Q: What does PBEsol give for PtZr2Ge2(100) in P4/mbm (film 6.5 angstroms in thickness)?
A: The ionization potential (IP) is 3.81 eV.

Q: What does r²SCAN give for a gallium-for-platinum substitution (next to 3 Pt and 3 Te) in mitrofanovite Pt3Te4 (substituted fraction x = 1/12)?
A: The substitutional energy is 0.87 eV.

Q: What does r²SCAN give for Pd substituting for Cu in chalcopyrite CuBSe2 in I-42d (6.25% Pd)?
A: The net spin magnetization integrated over the cell is 1 μB and the maximum local spin moment is 0.419 μB.

Task: estimate the PBEsol result for a neutral lithium interstitial in Ca2GeP2 in Cmc21 (pure-element reservoirs, 30-atom supercell).
Answer: formation energy 0.08 eV